Calculated properties

crystal	system	functional	remark	¹¹⁵In quadrupolar coupling constant C_Q [MHz]	electric-field-gradient (EFG) asymmetry η
InGaZnO4 (amorphous, low density, 5.24 g/cm³)	In atom (bonded to 5 O; 3.67 Å from the defect) at interstitial H (charge -1; as a hydroxyl; nearest metals Ga at 2.4 Å, Zn at 2.5 Å, Ga at 3.1 Å, Ga at 3.6 Å and Zn at 3.6 Å)	r2SCAN	such values missed their lab check, which had only other elements; a learned potential made the glass; it may ionize in a larger cell; metals trap two of the electrons, and in HSE06 such forms are almost never as stable as charge +1; includes a lasting rearrangement of the glass	-140	0.55